Calculated properties

At the HSE level, Rb2MnU3O12 in R-3m shows a calculated least direct gap of 3.15 eV and a calculated band gap with spin-orbit coupling of 2.63 eV.
At the r²SCAN level, Pt5AgSi in P4/mmm shows a plasma frequency of 5.92 eV, a rms Fermi velocity of 5.43 ×10⁵ m/s, a resistivity times mean free path of 8.53 ×10⁻¹⁶ Ω m², a lowest plasma frequency of 5.75 eV, a highest plasma frequency of 6.01 eV and a resistivity times mean free path along best axis of 8.23 ×10⁻¹⁶ Ω m².
According to HSE, RbAlUS4 in P-1 has a calculated band gap of 2.34 eV.
At the HSE level, Sr2LaInSe4 in P2/m shows a calculated least direct gap of 1.15 eV and a calculated band gap with spin-orbit coupling of 0.45 eV.
At the r²SCAN level, Ti5Sb3P in P63/mcm shows an absorption of a small sphere in water (400 to 700 nm) of 15 μm²/μm³ and an absorption of a small sphere in water (700 to 1350 nm) of 5.4 μm²/μm³.
At the r²SCAN level, PdAgAl2 in Fm-3m shows an interband ε2 (0.5 eV) of 2.9, an interband ε2 (0.75 eV) of 0.98, an interband ε2 (1 eV) of 0.58, an interband ε2 (1.25 eV) of 0.61, an interband ε2 (1.5 eV) of 4.2 and an interband ε2 (2 eV) of 20.
At the r²SCAN level, Mn3FeAl4 in P4/mmm shows a net moment of 0.07 μB per atom.
According to r²SCAN, Ni4Si in I4/m has a colour CIELAB (L*) of 82, a colour CIELAB (a*) of 2, a colour CIELAB (b*) of 4 and a colour CIELAB (C*) of 5.